Gold substituting for zirconium in monoclinic ZrO2 (net magnetization 1 μB (q = +2), 0 μB (q = +1), metastable geometry for q = +1) was studied in r²SCAN (remark: one charge would lose its carrier to a band; the host also self-traps holes; such energies were too low in their lab check), where its optical ionization energy (vertical) for hole detrapping from charge +2 equals 0.67 eV.